| Formula | Symmetry | Case | Functional | Remark | Sharvin conductance at a Fermi-level offset of -0.2 eV [G₀] | Sharvin conductance at a Fermi-level offset of -0.1 eV [G₀] | Sharvin conductance at a Fermi-level offset of +0.1 eV [G₀] | Sharvin conductance at a Fermi-level offset of +0.2 eV [G₀] |
|---|---|---|---|---|---|---|---|---|
| IrAl | Pm-3m | freestanding [110]-oriented nanowire, 1.21 nm in diameter,, 36 atoms per repeat, as Al18Ir18, 300 K, current along the wire | PBEsol on rescaled r2SCAN geometries | not checked against measurements; functionals differ widely on its moments | 8.65 | 10.1 | 9.19 | 6.99 |